Q: What does transition-state theory on optB88-vdW//r2SCAN+rVV10 give for bis(ethylbenzene)molybdenum adsorbed on bare a-HfO₂ (supercell area 1.19 nm², p_gas = 10 Pa) (remark: not checked against measurements; crowded by its periodic images; one patch of a glass that a learned potential made)?
A: The log10 of the fractional coverage of physisorbed or chemisorbed intact molecules in equilibrium with the gas at 250 °C, not counting reactions is -0.4.